Al4SbPS3 (P-6m2), at 4 gigapascals by PBE+D3(BJ) → volume per atom 19.5 Å³ per atom